First-principles data

Q: What does r²SCAN give for Be on In's site next to P on In's site in zinc-blende InP in F-43m (charge -1) (remark: such values missed their lab check, which had only other elements; one k-point can split like atoms by about 0.3 eV)?
A: The P 2p binding energy shift relative to defect-free bulk in the initial-state approximation (single atom 1.1 Å from the defect centre) is 0.16 eV, the P 2p binding energy shift relative to defect-free bulk in the initial-state approximation (single atom 2.0 Å from the defect centre) is 1.15 eV, the mean initial-state P 2p binding energy shift of 2 atoms at 3.0 Å from the defect centre, relative to the pristine crystal is -0.39 eV, the mean initial-state P 2p binding energy shift of 2 atoms at 3.1 Å from the defect centre, relative to the pristine crystal is 0.41 eV, the mean initial-state In 3d binding energy shift of 2 atoms at 3.4 Å from the defect centre, relative to the pristine crystal is -0.01 eV and the mean initial-state In 3d binding energy shift of 2 atoms at 3.5 Å from the defect centre, relative to the pristine crystal is -0.19 eV.